DFT results

Q: What does r2SCAN+rVV10 give for a single Hf adatom at an A step (with a square microfacet) of Hf(0001) (remark: this method missed its lab check on metal adatoms; the program warned about an electronic state; the slab's magnetism may be an artefact)?
A: The E_ads(step foot) relative to the gas-phase atom (negative = exothermic) is -6.103 eV.

Q: What does PBEsol + harmonic transition-state theory on rescaled r2SCAN geometries and vibrations give for Heᵢ diffusion in TiAl₃ (I4/mmm, tetragonal) (in the (001) plane, along the fastest axis) (remark: not checked against measurements; most of the impurity would be trapped at vacancies, so a measured diffusivity would be lower)?
A: The log₁₀ D (D in m²/s) at 100 °C is -15.2, the log₁₀ D (D in m²/s) at 400 °C is -10.7, the log₁₀ D (D in m²/s) at 800 °C is -8.5, the activation energy for diffusion from the Arrhenius slope at 400 °C is 0.76 eV and the log₁₀ of the diffusivity prefactor in m²/s at 400 °C is -4.9.

Task: estimate the r2SCAN+rVV10//rev-vdW-DF2 result for the reaction Ni(CH2CHCH2)(Cp)* → Ni(Cp)* + CH2CHCH2* on Ni/Si-terminated NiSi(111) precovered with 1.7 CH2CHCH2 per nm² (surface cell area 1.16 nm²) (remark: the same calculation in rev-vdW-DF2 missed its lab check on clean surfaces' barriers; only an estimate, as no saddle converged).
Answer: intrinsic activation energy of the surface step, from the adsorbed reactant 0.46 eV and apparent activation barrier, referenced to the gas-phase reactant -1.57 eV

Task: estimate the r2SCAN+rVV10 result for the reaction Nb-O + HF → Nb-F + H-O of one molecule with one Nb-O bond in Nb₂O₅ (amorphous) (reacted state of a reactive Nb–O bond of 1.88 Å, one chosen for a low product, attacked Nb bound to 5 O, leaving O bound to 2 Nb, angle 99° to the bond) (remark: a learned potential made the glass; other bonds change too; the molecule splits at another bond first; the attacked bond doesn't fully break).
Answer: q_Bader(attacked Nb) 2.80 e, partial charge (Bader) on the leaving O -1.27 e, Bader charge of the fluorine from the molecule -0.71 e and QTAIM charge of the transferred H atom 0.69 e

Q: What does r2SCAN with semicore states give for an O atom (bonded to 4 In at 2.07 to 2.37 Å) in amorphous In-Ga-Zn oxide (In:Ga:Zn = 10:1:1) (defect-free, quenched sample 5) (remark: such values missed their lab check; a learned potential made the glass)?
A: The electric quadrupole coupling constant C_Q of the O-17 nucleus is 1.97 MHz.

Q: What does HSE06 hybrid DFT give for carbon replacing oxygen next to tantalum replacing hafnium (C_O–Ta_Hf) in monoclinic HfO₂ (P2₁/c, monoclinic) (charge -2, spin 1/2, on the O site with 4 Hf at a mean 2.20 Å, about C1 symmetry, nucleus: O with 2 Hf at 2.03 to 2.11 Å and 1 Ta at 2.08 Å, 2.08 Å from the atom with the most spin)?
A: The ¹⁷O principal hyperfine coupling constant (smallest in magnitude) is -1.30 MHz, the oxygen-17 hyperfine interaction tensor eigenvalue with the middle absolute value is 6.99 MHz, the oxygen-17 hyperfine interaction tensor eigenvalue farthest from zero is 7.99 MHz and the core spin-polarisation contribution to A_iso(¹⁷O) is 0.84 MHz.

Q: What does rev-vdW-DF2 give for the band of the antisymmetric Mo-F stretch of F bonded to Mo (mixed with the motion of the slab's own bonds; 2 modes per cell) at the reacting site after the step N-H* + MoF6 → N-MoF5* + HF on (0001) face of beta-Si₃N₄ carrying 6.0 NH₂ sites and 6.0 NH sites per nm² (cell area 1.5 nm²) (remark: other bonds also changed, which the equation doesn't show; the product may have lower forms)?
A: The average length of the stretching bonds is 1.909 angstrom.

Q: What does PBEsol ΔSCF on r2SCAN+rVV10 geometries give for a surface Ni atom (bonded to 9 Ni, and to Mo of the adsorbate; level with the adsorbate-free surface's top heavy atom) beside the adsorbed product of the step MoO2Cl2 → MoO2Cl* + Cl* on bare Ni(111) (coverage 1.20 per nm²) (remark: its lab check passed, but had no case like this; its calibration, in a metal, may not carry over; the product may have lower forms; about the mean of a spin-split line)?
A: The binding energy of the Ni 2p3/2 photoemission line (zero at the Fermi level, calibrated using one measured line) is 852.52 eV.

Q: What does RPBE//rev-vdW-DF2 give for the reaction MoF5* → MoF4* + F* on Si-terminated Mo3Si(110) precovered with 5.9 CH3 per nm² (1.35 nm² cell) (remark: the surface itself rearranges; the layer rearranges into a higher form than its reference, and a lower one may exist; further bonds break past the saddle)?
A: The apparent activation barrier, referenced to the gas-phase reactant is 0.78 eV and the ΔΔE_TS (covered − clean, each vs. gas phase) is 2.15 eV.

Q: What does RPBE on r2SCAN+rVV10 geometries give for a shorted capacitor of wurtzite Al0.67Sc0.33N (0001) between Pt(111) electrodes (8 cation planes thick, ordered alloy with zigzag chains of the rarer cation, fcc Pt strained to fit the film, abrupt single-domain model, polarized from bottom to top, with one added N atom in the layer of cation plane 5 from the bottom, one per 55 Å², neutral cell) (remark: not checked against measurements)?
A: The formation energy of the inserted nitrogen atom relative to N₂ at 0 K, uncorrected is 3.75 eV.

Q: What does r2SCAN+rVV10 give for free-standing 2H-MoTe₂ monolayer with Ru at the Te site (remark: such values missed their lab check)?
A: The ε(+1/0) − Ev is -0.07 eV, the donor ionization energy (+1/0) is 1.25 eV, the CTL (+1/0) w.r.t. vacuum is -5.15 eV, the acceptor ionization energy (0/-1) is 0.81 eV, the Ec − ε(0/-1) is 0.37 eV and the CTL (0/-1) w.r.t. vacuum is -4.27 eV.

Task: estimate the rev-vdW-DF2 result for an ordered monolayer of the carboxylic acid C7H6O2 (R-COOH → RCOO* + ½ H2, R = phenyl) on clean ZrN(100) (1-molecule cell, 3.18 molecules/nm²) (remark: this kind of calculation missed its lab check).
Answer: monolayer thickness d between the uppermost atoms of the uncoated substrate and of the molecules, neglecting H 6.9 angstrom

Task: estimate the ωB97M-V without VV10//ωB97X-D3(BJ) result for gaseous SbCl3(OMe2) (name: trichloro(dimethyl ether)antimony).
Answer: μ 5.02 D

Task: estimate the GGA-PBEsol result for one adsorbed Zn atom at an A-type step (square, {100}-like step face) on Zn(0001) (remark: the same calculation in r2SCAN+rVV10 missed its lab check on metal adatoms).
Answer: E_ads(step foot) relative to the gas-phase atom (negative = exothermic) -1.330 eV

Task: estimate the HSE06 ΔSCF on r2SCAN geometries result for a metal with a share of the trapped electrons at an O vacancy holding one H (charge -1; with two electrons trapped on metals) in amorphous InGaZnO_x (In/Ga/Zn molar ratio 4/2/3) (remark: not checked against measurements; a learned potential made the glass; most sites may ionize in a larger cell; most sites are probably less stable than at charge +1).
Answer: Zn 2p binding energy shift scatter (1σ, 5 sites where the selected atom is Zn) 0.24 eV

Task: estimate the r2SCAN meta-GGA result for an O atom (bonded to 2 Ga and 1 Zn; 2.89 Å from the defect) at interstitial H (charge -1; as H on metal; nearest metals Ga at 1.5 Å, Ga at 2.7 Å, Ga at 2.8 Å, Ga at 3.2 Å and Zn at 3.4 Å) in a-GaZnO (Ga:Zn = 5:1) (remark: such values missed their lab check; a learned potential made the glass; usually not the lowest form at this charge).
Answer: electric quadrupole coupling constant C_Q of the O-17 nucleus 5.42 MHz and asymmetry parameter of the nuclear quadrupole interaction 0.38